Within r²SCAN+rVV10, initially bare α-MoO3(010), after replacing 1.5 O per nm² by S (1.29 nm² supercell) (remark: from a provisional projection; the slab may be too thin) is found to have a bond-averaged S-Mo ICOHP for added S atoms with Mo coordination number 1 of -7.92 eV and a mean sulfur–molybdenum bond order (ICOBI) for added sulfur bound to 1 Mo of 2.02.